Formula; System; Functional; Remark; log₁₀ of the equilibrium fractional surface coverage of the undissociated molecule at 400 °C, reactions excluded
clean (100) surface of TiN; "MoO2Cl2 adsorbed on a full inhibitor layer of hexafluoroacetylacetone (enol) (bound by Hhfac → C5HO2F6* + ½ H2; 2.8 per nm²), less one molecule per cell,, cell footprint 1.78 nm², gas pressure set to 10 Pa"; transition-state theory on rev-vdW-DF2//r²SCAN+rVV10; "not checked against measurements; its electronic state is in doubt; with estimated vibrations"; 0.0